DFT results

HSE06 run on Pb3S2Se (P21/m) finished: calculated band-gap energy = 0.8 eV
HSE06 run on In4PAs2Sb (I-42m), (100) slab, 15.4 Å film finished: calculated band-gap energy = 0.0 eV
HSE06 run on CuAgGeSe3 (Cc), (010) slab, 6.0 Å film finished: calculated band-gap energy = 0.2 eV
HISS run on TiCu3O4 (Cm) finished: calculated band-gap energy = 0.0 eV [experiment: TiCu3O4 (phase not stated): optical gap 2.15 eV ((Ahν)^1/2 plot, UV-Vis DRS Tauc plot)]
TM run on palladium silicide (P4/nmm), (100) slab, 5.6 Å film finished: calculated band-gap energy = 0.0 eV [experiment: bulk Pd2Si (P-62m): band gap 0 eV (a metal, no gap)]
vdW-DF run on La6In2N, (111) film, about 12 Å thick (on the ordered crystal's own axes), with Tl for the outermost In finished: calculated band-gap energy = 0.0 eV
HSE06 run on In2Pd3As (Cmc21) finished: calculated band-gap energy = 0.0 eV
PBEsol+DMFT run on AlCoIrHf (F-43m), (110) slab, 4.3 Å film finished: calculated band-gap energy = 0.0 eV
HISS run on Pt8Mg (I4/mmm), (110) slab, 11.7 Å film finished: calculated band-gap energy = 0.0 eV
HSE06 run on TiTa3C3Si (Cm), (010) slab, 7.6 Å film finished: calculated band-gap energy = 0.0 eV
N12-SX run on InMgCsAs2 (C2/m) finished: calculated band-gap energy = 1.4 eV
PBEsol run on In2Ir2La (I4/mmm), (100) slab, 6.4 Å film finished: calculated band-gap energy = 0.0 eV
HISS+SOC run on BiAlO3, (001) film, about 10 Å thick (on the ordered crystal's own axes), with Ga for the outermost Bi finished: calculated band-gap energy = 3.5 eV
OFR2 run on Ag5SF4 (I4/m) finished: calculated band-gap energy = 0.0 eV
MS-PBEl run on IrHf4As (P4/mcc), (101) slab, 8.4 Å film finished: calculated band-gap energy = 0.0 eV
rVV10 run on CdV2Br6 (C2/m), free-standing 2D crystal, 2 layers (remark: not the ground state) finished: calculated band-gap energy = 0.9 eV
r²SCAN run on BeK2O2 (P21/c), (010) slab, 8.6 Å film finished: calculated band-gap energy = 2.4 eV
r²SCAN run on IrLi2Na2O4 (C2/m), (001) slab, 6.0 Å film finished: calculated band-gap energy = 0.0 eV
PBEsol+DMFT run on Ni5FeB4 (C2/m) finished: calculated band-gap energy = 0.0 eV
PBEsol+DMFT run on Co2Ge3O8 (C2/m), (100) surface, 9.5 Å film finished: calculated band-gap energy = 3.5 eV
mBEEF run on SnTa2O6 (C2/m), (010) slab, 7.7 Å film finished: calculated band-gap energy = 2.9 eV
HSE06 run on Ta2La2O5Se2 (I4/mmm), (101) slab, 8.0 Å film finished: calculated band-gap energy = 0.6 eV
LDA run on CdNa4As2 (R-3m), (11-20) slab, 12.8 Å film finished: calculated band-gap energy = 0.2 eV
PBEsol run on Al2AuBaGe (I4mm), (100) slab, 13.3 Å film finished: calculated band-gap energy = 0.0 eV
HSE06 run on Ga2CuInO4 (P-6m2), (11-20) slab, 6.0 Å film (remark: doubtful: the cells may differ in a second way, such as a distortion that only some of them made, so their differences needn't come from the stated change) finished: calculated band-gap energy = 0.3 eV
HSE06 run on ScNbGe (P4/nmm), (001) surface, 7.4 Å film finished: calculated band-gap energy = 0.0 eV
r²SCAN run on In4GeS3 (Pmmn), (100) slab, 13.9 Å film finished: calculated band-gap energy = 0.0 eV
r²SCAN run on MoNb2Zr (P4/mmm), (110) slab, 4.6 Å film finished: calculated band-gap energy = 0.0 eV
TM run on Ti2IrAl8 (P4/mmm) finished: calculated band-gap energy = 0.0 eV
r²SCAN run on AlAu (Pnma), (010) slab, 5.3 Å film finished: calculated band-gap energy = 0.0 eV [experiment: bulk AlAu (monoclinic B31, P21/m): band gap 0 eV (metallic, no gap)]
HSE12 run on Tl2PdBr6 (Fm-3m) finished: calculated band-gap energy = 1.8 eV
TM run on Sn2Au3 (Fdd2), (010) slab, 7.0 Å film finished: calculated band-gap energy = 0.0 eV